Computed values

According to PET-OMAD-S (machine-learned potential), Zn3Se2Te (#9) has a min. optical phonon freq. at Γ (imag. as negative) of 45.90 cm⁻¹.
According to HSE06 hybrid DFT, a neutral Mg-on-Pt antisite in MgPtPdAg (Pmmm) (32-atom cell) has a density of electronic states g(E) within roughly 0.4 eV on either side of the Fermi level of 0.233 states/eV per atom.